When an I atom (bonded to 3 Ir of the surface) of reacted HfI4 (split into HfI3 (on Ir) and I (on Ir)) on clean Ir(111) (adsorption density 0.98 nm⁻²) is calculated with r2SCAN+rVV10 (remark: other products may be lower), the shortest I–Ir bond length to the surface is 2.69 Å, the I-Ir bond length to surface (max) is 2.73 Å and the height h above the top non-H atom of the adsorbate-free slab is 2.2 Å.